Computed values

Within HSE06, a B-for-F substitution (B(F)) in rutile MgF2 (No. 136) (remark: this charge state isn't settled) is found to have a distance from the B atom to its nearest neighbour, Mg (charge -2) of 2.21 Å and a displacement of the B atom from the lattice site (charge -2) of 1.26 Å.